Calculated properties

TlOBr (Pmmn); r²SCAN+D3(BJ); D_calc 7.207 g/cm³; average nearest-neighbor distance 2.393 Å; a-axis lattice constant 3.787 Å; unit-cell edge length b 4.179 Å; lattice parameter c 8.745 Å; ⟨d⟩ from the Br site to its 2 NNs 2.744 Å
PdPtSi₂ (P2₁/m), ε_biax = -3% in the (100) plane; AM05; N(E) within ~0.2 eV of E_F 0.253 states/eV per atom